Calculated properties

crystal; system; theory; remark; ¹⁷O quadrupole coupling constant (C_Q) [MHz]; η (EFG)
amorphous InGaZnO4 of low density (5.24 g/cm³); O atom (bonded to 2 Ga and 1 Zn at 1.84 to 1.95 Å), defect-free, quenched sample 4; r²SCAN; "such values missed their lab check; a learned potential made the glass"; 5.66; 0.34